Simulation summary

Crystal & Space group & Method & Calculated band gap [eV] \\
\hline
Lu$_5$BiS$_4$ & Immm & HSE06 & 0.0 \\